[DFT-HSE06] tetragonal Cs2Ba2PAs in P4mm: calculated lowest direct bandgap = 1.494 eV, GH = 5.10 GPa, E_VRH = 13.79 GPa, single-crystal elastic constant C11 = 28.44 GPa, single-crystal elastic constant C12 = 4.33 GPa, single-crystal elastic constant C13 = 11.76 GPa
[DFT-PBEsol] orthorhombic Cs2PdF3Cl in Amm2 (remark: doubtful): electron effective mass = 2.34 m₀